Compound	Case	Method	Remark	Energy relative to the polar Pca21 phase [meV per formula unit]
non-polar orthorhombic (Pbcn) HfO2 with Ni on 3.12% of the cation sites and compensating vacancies on 1.56% of the O sites	stress-free, one quasi-random Hf31NiO63 cell	HSE06 on r²SCAN+rVV10 geometries	not checked against measurements	9.8
antipolar orthorhombic (Pbca) HfO2 with Al on 18.8% of the cation sites and compensating vacancies on 4.69% of the O sites	stress-free, one quasi-random Hf26Al6O61 cell	HSE06 on r²SCAN+rVV10 geometries	not checked against measurements; the polar phase is strongly distorted	-7.7
monoclinic HfO2 of space group P21/c doped with Y (3.12% of cation sites) and Gd (3.12% of cation sites), compensated by vacancies on 1.56% of O sites	stress-free, one quasi-random Hf30YGdO63 cell	r2SCAN	not checked against measurements	-47.2
monoclinic (P21/c) HfO2 with Se on 6.25% of the anion sites	stress-free, Hf32O60Se4 cell	r²SCAN+rVV10	not checked against measurements	-50.8
antipolar orthorhombic (Pbca) Hf0.5Zr0.5O2 with Cd on 3.12% of the cation sites and compensating vacancies on 1.56% of the O sites	stress-free, one quasi-random Zr16Hf15CdO63 cell	PBEsol	not checked against measurements	-12.0
monoclinic Hf0.5Zr0.5O2 of space group P21/c doped with La (12.5% of cation sites) and Ti (6.25% of cation sites), compensated by vacancies on 3.12% of O sites	stress-free, one quasi-random Hf13Zr13La4Ti2O62 cell	HSE06 on r²SCAN+rVV10 geometries	not checked against measurements	-20.3
(Al,Ce):Hf0.5Zr0.5O2, tetragonal P42/nmc, 12.5% Al plus 6.25% Ce cation-site substitution with compensating vacancies on 3.12% of O sites	stress-free, one quasi-random Hf13Zr13Al4Ce2O62 cell	PBEsol	the same calculation in r2SCAN+rVV10 missed its lab check; the tetragonal cell is distorted, and is tetragonal only on average	-49.0
tetragonal (P42/nmc) ZrO2 with Ga on 3.12% of the cation sites and Ta on 3.12% of the cation sites	stress-free, one quasi-random Zr30GaTaO64 cell	r²SCAN+rVV10	this method missed its lab check	11.7